First-principles data

DFT (PBE) gives baddeleyite-type titanium(IV) oxide(001) surface [P2$_{1}$/c] (10.0 Å thick film) an E$_{vac}$ − E$_{CBM}$ of 4.89 eV. Experiment gives TiO2 (rutile, P42/mnm) an electron affinity of 3.9 eV (approximate).
DFT (PBE) gives wurtzite aluminium nitride(11$\bar{2}$0) surface [P6$_{3}$mc] (6.3 Å thick film) an E$_{vac}$ − E$_{CBM}$ of 3.06 eV. Measurements on AlN (wurtzite, P63mc) find an electron affinity of 1.9 eV (298 K).
DFT (r2SCAN) gives a (11$\bar{2}$0)-oriented film of GaAlSbBi (with a thickness of about 9 Å, orientation given in the ordered crystal's own axes) an E$_{vac}$ − E$_{CBM}$ of 3.84 eV.
DFT (PBE) predicts that a neutral selenium antisite on the tellurium site (next to 1 Bi and 2 In) in a sheet of Bi$_{2}$InSbTe$_{3}$Se$_{3}$ (supercell of 20 atoms) (remark: doubtful) has an E$_{vac}$ − E$_{CBM}$ of 4.80 eV.